formula  system  functional  remark  result
Mo((CH3)3CN)2Cl2 adsorbed on Mo(110) precovered with 14.3 Al per nm²  slab area 1.75 × 10⁻¹⁴ cm² per cell  RPBE//rev-vdW-DF2  the same calculation in rev-vdW-DF2 missed its lab check on clean surfaces; an adsorbed state may be short-lived; it may split as it lands  adsorption energy, with more negative values meaning stronger binding -0.07 eV
HBr on α-cristobalite SiO₂(101) with 4.9 Cl/nm²  not dissociated, surface concentration 0.61E14 cm-2  RPBE-D3//r²SCAN+rVV10  not checked against measurements  E_ad (negative values indicate attraction to the surface) -0.13 eV